DFT results

amorphous indium zinc oxide with an atomic In:Zn ratio of 5:1, O atom (bonded to 4 In; 2.96 Å from the defect) at an O vacancy (charge 0; the missing O was bonded to 3 In and 1 Zn; nearest metals In at 2.0 Å, In at 2.2 Å, In at 2.5 Å, Zn at 3.3 Å and In at 3.5 Å) by HSE06 on r²SCAN geometries (remark: such values missed their lab check; a learned potential made the glass; it may ionize in a larger cell) → C_Q (e²qQ/h) of ¹⁷O -2.46 MHz
tetragonal SrTiO3 (space group I4/mcm), Pt on Ti's site, charge -1, spin 1/2, about C1 symmetry, nucleus: O with 1 Ti at 1.92 Å, 1 Pt at 2.00 Å and 4 Sr at 2.62 to 2.90 Å, 2.0 Å from the atom with the most spin by PBEsol on HSE06 geometries (remark: some of the distortion may be the host's own) → isotropic ¹⁷O hyperfine constant A_iso -11.0 MHz, ¹⁷O anisotropic HFCC A_aniso (A∥ = A_iso + 2A_aniso) -1.80 MHz, ¹⁷O quadrupolar coupling constant CQ -5.93 MHz, net spin within the atom's Voronoi cell 0.011 electrons
monoclinic HfO2 (space group P2_1/c, #14), Nb_{Hf}-Sn_{Hf}, charge 0, spin 1/2, about C1 symmetry, nucleus: Hf with 7 O at 2.05 to 2.26 Å, 4.04 Å from the atom with the most spin by r²SCAN on HSE06 geometries (remark: hardly checked against measurements for such a metal; the isotropic part lacks core polarization) → ¹⁷⁷Hf isotropic hyperfine parameter a_iso 5.79 MHz, dipolar ¹⁷⁷Hf hyperfine coupling constant T (A∥ = a_iso + 2T) 0.57 MHz
beta-Ga2O3 (space group C2/m, #12), Be_{Ga}-In_{Ga}, charge 0, spin 1/2, on the Ga site with 4 O at a mean 1.84 Å and the Ga site with 6 O at a mean 2.00 Å, about C1 symmetry, nucleus: Be with 4 O at 1.61 to 1.84 Å, part of the defect, 1.84 Å from the atom with the most spin by HSE → isotropic hyperfine coupling constant for ⁹Be 2.91 MHz, dipolar hyperfine coupling constant T of ⁹Be (A∥ = a_iso + 2T) -1.19 MHz, e²qQ/h (⁹Be) 1.05 MHz, quadrupole asymmetry parameter 0.11, net spin within the atom's Voronoi cell -0.007 electrons, net s-electron spin within the atom's projector augmented-wave sphere -0.002 electrons